At the TASK on r2SCAN geometries level, InGaZnO4 in the R3m structure with 11.1% Y occupancy of the In positions (dopant density 1.4×10²¹ cm⁻³) (ordered uncharged dopants in a crystal with separate gallium and zinc layers, r2SCAN-optimized lattice of the undoped material, spin-orbit effects ignored) (remark: not checked against measurements) shows a host-band free-carrier density normalised to the dopant density of 0.00.

According to TASK on r2SCAN+rVV10 geometries, 2H-phase MoSe2 (P63/mmc) with 4.17% Mn-for-Mo substitution (dopant concentration 6.7×10²⁰ cm⁻³) (bulk layered host, neutral dopants in periodic supercell geometry, lattice held at undoped r2SCAN+rVV10 values, site sym. mm2, w/o SOC) (remark: not checked against measurements; another form is close in energy, and other methods may prefer it; one dopant per cell can't show mixed charge states) has a host-band free-carrier density normalised to the dopant density of 0.00.